Simulation summary

r2SCAN+rVV10 gives the TiN(100) surface carrying 8.4 adsorbed chlorine atoms per nm², with no adsorbates beforehand (0.71 nm² cell) a work function of 6.13 eV and a change in work function from the unmodified surface of 3.33 eV. PBEsol gives amorphous Cu80O20 (melt-quenched) (remark: a learned potential made the glass) a density of 7.78 g/cm³. HISS gives a Si vacancy close to the Si(001)/SiO2 interface in model no. 3 (3.3 Å into the Si from interface 2, at a site bonded to 4 Si) (remark: one site in one model; a metastable level in HSE06; the defect moves or rebonds away from this site; a nearby site is lower; a lower state of another sort isn't counted; includes a wider rearrangement of the stack; the same calculation in HSE06 missed its lab check) a transition level above valence band of Si (+1/0) of 1.41 eV. HISS predicts that antisite Si on the N sublattice in beta-Si3N4 (on the N site with 3 Si neighbours at a mean 1.73 Å, net spin 1 μB at charge +2 and 0 μB at charge +1) (remark: such values missed their lab check) has an emission width at 0 K (electron capture at charge +2) of 0.69 eV.